A single chromium impurity atom in alpha-Si2W was studied in DFT-PBEsol, where its W-site substitutional solution enthalpy of Cr equals -1.19 eV, its E_sol(Cr_W) at the solubility limit equals 0.26 eV and its ΔV per Cr-for-W substitution equals -4.2 Å3.